Formula & Symmetry & Case & Method & E_vac − E_VBM [eV] \\
\hline
ZnInGeAs3 & Cm & (010) surface, 4.1 Å thick film & PBEsol & 5.08 \\